oxygen-vacancy–chlorine complex near the interface of o-Hf0.5Zr0.5O2(100) grown on a-Al2O3, z = 0.0 Å into amorphous Al2O3, with z = 0 at interface 1 | TASK (remark: one site in one model; one charge is only metastable; involves a charge at which the stack's own anions bond to each other; the same calculation in HSE06 missed its lab check) | defect charge transition energy (+3/+2) above the valence band edge of orthorhombic Hf0.5Zr0.5O2: -0.35 eV